Computed values

Compound	Space group	System	Method	Remark	Result
monoclinic gallium aluminum selenide (GaAlSe3)	C2/m	2D slab, 1 layer	rev-vdW-DF2	-	formation enthalpy -0.58 eV per atom
monoclinic cesium tantalum vanadium chloride (Cs2TaVCl12)	P2/m	-	LDA	doubtful: it includes the strain energy of another functional's geometry	mixing energy relative to CsVCl6 and CsTaCl6 in the C2/m structure 0.996 meV atom⁻¹